{"formula": "Ni2PdCd4", "sg": "I4/mmm", "xc": "DFT (PBEsol)", "remark": "doubtful: the cell and its end members may not have kept one structure", "enthalpy of mixing ΔH_mix from the Immm end members Pd3Cd4 and Ni3Cd4 [meV/atom]": 4.115}